compound, case, method, result
monoclinic (P21/c) HfO2 with Sn on 3.12% of the cation sites, "stress-free, one quasi-random Hf31SnO64 cell", r2SCAN+rVV10, mean Bader charge on Sn atoms 2.61 e; mean Bader charge on Hf atoms 2.72 e; mean Bader charge on O atoms -1.36 e
polar orthorhombic (Pca21) ZrO2 with Sn on 12.5% of the cation sites, "stress-free, one quasi-random Zr28Sn4O64 cell", r2SCAN+rVV10, mean Bader charge on Sn atoms 2.59 e; mean Bader charge on Zr atoms 2.69 e; mean Bader charge on O atoms -1.34 e
monoclinic (P21/c) ZrO2 with Sn on 6.25% of the cation sites, "stress-free, one quasi-random Zr30Sn2O64 cell", r2SCAN+rVV10, mean Bader charge on Sn atoms 2.60 e; mean Bader charge on Zr atoms 2.68 e; mean Bader charge on O atoms -1.34 e
Hf0.5Zr0.5O2 with the monoclinic P21/c structure and 6.25% cationic substitution by Sn, "clamped to the polar phase's (001) plane at 0% biaxial strain, in its own lowest orientation, one quasi-random Hf15Zr15Sn2O64 cell", r2SCAN+rVV10, mean Bader charge on Sn atoms 2.61 e; mean Bader charge on Hf atoms 2.72 e; mean Bader charge on Zr atoms 2.68 e; mean Bader charge on O atoms -1.35 e
Hf0.5Zr0.5O2 with the monoclinic P21/c structure and 18.8% cationic substitution by Sn, "stress-free, one quasi-random Hf13Zr13Sn6O64 cell", r2SCAN+rVV10, mean Bader charge on Sn atoms 2.60 e; mean Bader charge on Hf atoms 2.73 e; mean Bader charge on Zr atoms 2.69 e; mean Bader charge on O atoms -1.34 e
polar orthorhombic HfO2 (space group 29) with a cation-site Sn fraction of 6.25%, "(001) film at +2% biaxial strain, one quasi-random Hf30Sn2O64 cell", r2SCAN+rVV10, mean Bader charge on Sn atoms 2.58 e; mean Bader charge on Hf atoms 2.74 e; mean Bader charge on O atoms -1.36 e